DFT results

* USc2Li2Se6 (space group C2/m): r2SCAN shifted to the HSE06 gap refractive index at 589 nm (perpendicular to the ab plane) 2.48, refractive index at 589 nm (along a) 2.77, refractive index at 589 nm (along b) 2.79
* GaRu5Ti4 (space group P4/mmm): r2SCAN meta-GGA electrons per atom (filled shells, Ga 4p) 2.2, band centre from the Fermi level (filled shells, Ga 4p) -3.75 eV
* CuNiCo (space group P4/nmm): r2SCAN meta-GGA reflectance (450 nm) 61 %, reflectance (550 nm) 68 %, reflectance (633 nm) 67 %, reflectance (650 nm) 68 %
* NH4OCl (space group P21/c): r2SCAN+rVV10 mean electron effective mass 0.74 electron masses
* ZrFe2Ge (space group Fm-3m): r2SCAN meta-GGA nearest neighbours (Fe–Ge) 2.64 Å, nearest neighbours (Fe–Zr) 2.64 Å
* Tl2CaNb2O7 (space group C2/m): r2SCAN+rVV10 mean Bader charge (Tl) 0.75 e, mean Bader charge (Ca) 1.66 e, mean Bader charge (Nb) 2.87 e, mean Bader charge (O) -1.27 e
* ErCaCsBr6 (space group P312): r2SCAN+rVV10 field gradient Vzz (Cs) -2.73 ×10²¹ V/m², field gradient's asymmetry (Cs) 0.00, quadrupole coupling size (Cs) 0.226 MHz, highest NQR line (Cs) 0.049 MHz, field gradient Vzz (Ca) 0.092 ×10²¹ V/m², field gradient's asymmetry (Ca) 0.00
* C21H18Si (space group P-1): r2SCAN+rVV10 calculated band gap 4.16 eV
* Sc2SrBa2O6 (space group I4/mmm): r2SCAN meta-GGA elastic constant (C11) 179 GPa, elastic constant (C12) 102 GPa, elastic constant (C13) 58.4 GPa, elastic constant (C33) 167 GPa, elastic constant (C44) 42.1 GPa, elastic constant (C66) 93.1 GPa
* NiRh6Ir (space group P4/mmm): r2SCAN meta-GGA states at the Fermi level 1.07 per eV per atom
* C26H34Ag2N10O6 (space group P-1): r2SCAN+rVV10 bulk over shear modulus 2.38, longitudinal sound speed 3.83 km/s, transverse sound speed 1.99 km/s, mean sound speed 2.23 km/s, Debye temperature 320 K, minimum lattice thermal conductivity 1.0 W/(m K)
* FeMgSr2O6 (space group Fm-3m): r2SCAN+U nearest neighbours (Fe–O) 1.84 Å, nearest neighbours (Mg–O) 2.03 Å, nearest neighbours (Sr–O) 2.74 Å
* Cm2Ni2Cu (space group Immm): r2SCAN meta-GGA states at the Fermi level per eV per atom of its element (Cm 6d) 0.63, states at the Fermi level per eV per atom of its element (Cm 5f) 0.076, states at the Fermi level per eV per atom of its element (Ni 3d) 0.33, states at the Fermi level per eV per atom of its element (Cu 3d) 0.083
* Pd5TiSc2 (space group Pbam): r2SCAN meta-GGA interband ε2 (0.5 eV) 74, interband ε2 (0.75 eV) 53, interband ε2 (1 eV) 35, interband ε2 (1.25 eV) 18, interband ε2 (1.5 eV) 18, interband ε2 (2 eV) 17
* vacancy-ordered double perovskite thallium zirconium chloride: r2SCAN+rVV10 volume 27.1 Å³ per atom
* InRa2O3F (space group P4/nmm): r2SCAN meta-GGA calculated least direct gap with spin-orbit coupling 2.73 eV